r2SCAN+SOC run on OsO2Cl2, neutral osmium antisite on the chlorine site in a sheet, 20-atom cell (remark: doubtful) finished: electron work function = 6.62 eV
rVV10 run on MoNiB2(010) surface [P2_1/m, No. 11], 9.1 Å film finished: electron work function = 5.13 eV
HSE06 run on BaCaIrGa(11-20) surface [R3m, No. 160], 8.6 Å film finished: electron work function = 2.70 eV
AM05 run on Heusler HfNi2Ga(110) surface, 8.5 Å film finished: electron work function = 3.71 eV